Computed values

Formula  Symmetry  Case  Theory  Remark  Result
CoAl (cobalt aluminide)  -  (110) slab, ~8 Å thick, outermost Al replaced by Ti  PBE  -  computed band gap 0.00 eV
SrAl2Si2  P-3m1  neutral Al-on-Si antisite, 30-atom cell, from the pure elements  PBE+D3(BJ)  doubtful: it includes the strain energy of another functional's geometry  defect formation energy 1.23 eV
WTaSi₂C₄  P3m1  P(C) center (next to 3 Si and 1 Ta), 1 out of 16  r2SCAN  -  lattice constant a 3.186 Å; lattice constant c 11.17 Å; mean distance from the doped site to its 4 nearest neighbours 2.291 Å; change in volume per atom 2.814 %
δ′-niobium nitride  P6₃/mmc  P(N) center, 1 out of 18  vdW-DF-C09  -  density of states within about 0.4 eV of the Fermi level 0.237 states/eV per atom
NiSi (nickel monosilicide)  -  (100) slab, ~10 Å thick, outermost Si replaced by Al  LDA  -  mean distance to the nearest neighbour 2.260 Å; height between the outermost atoms 9.312 Å; distance from a replaced site to the nearest atom of the rest of the film 2.316 Å
θ-Al2Cu  I4/mcm  neutral Al vacancy, 24-atom cell, Al-rich  PET-OMAD-S (machine-learned potential)  -  defect formation energy 1.18 eV
La₂BC₃  Amm2  -  PBEsol  doubtful: the cell and its end members may not have kept one structure  energy of mixing from LaC2 and LaB2 in the I4/mmm structure -20.00 meV/atom
WNbTaSe₄S₂  Cm  -  PBE+D3(BJ)  -  lattice constant a 15.85 Å; lattice constant b 3.334 Å; lattice constant c 7.240 Å; density 7.765 g/cm³; mean distance to the nearest neighbour 2.490 Å; β of the conventional cell 110.5 °
ordered Mg₀.₅Zn₀.₅O  C2/m  (100) surface plane, 12.9 Å thick film  AM05  -  ionization potential 4.95 eV
TiMoC (titanium molybdenum carbide)  P3m1  V(Mo)⁰ center, 27-atom supercell  PBE  -  mean outward shift of the defect site's first shell of neighbours 0.034 Å; largest shift of a host atom 0.057 Å
HfZrCN  R3m  -  PBE  -  lattice constant a 3.270 Å; lattice constant c 16.06 Å
LiBeAs (lithium beryllium arsenide)  P4/nmm  (001) surface plane, 18.2 Å thick film  PBEsol+D3(BJ)  -  computed band gap 1.01 eV
PbO (lead(II) oxide)  -  freestanding sheet  r2SCAN  -  lattice constant a 4.722 Å; lattice constant b 5.654 Å; height between the outermost atoms 2.717 Å
B₃NP₂  Imm2  (100) surface plane, 4.5 Å thick film  HSE06  doubtful  work function 6.10 eV
LiGaO₂ (lithium gallate)  P4₁2₁2  (001) surface plane, 4.8 Å thick film  PBEsol  -  mean distance to the nearest neighbour 1.823 Å; distance between the film's outermost nuclei 3.424 Å; shortest distance between two atoms 1.744 Å
Ta₂NbC₃ (tantalum niobium carbide)  Immm  -  PBE  -  lattice constant a 3.166 Å; lattice constant b 4.482 Å; lattice constant c 9.507 Å